At the r2SCAN on r2SCAN+rVV10 geometries level, a surface Hf atom (bonded to 4 O, and to O of the adsorbate; 0.8 Å below the adsorbate-free surface's top heavy atom) beside intact adsorbed MoO2Cl2 on clean monoclinic HfO2(001) surface (coverage 0.95 per nm²) (remark: the surface is metastable, as it has a lower form; partly dissociated, with a bond stretched by over 18%; at best metastable, as a reacted form is lower; a bond of the surface opens) shows a ground-state Bader charge of Hf of 2.57 e and a q_Bader(Hf) with the core hole (hole charge included) of 2.72 e.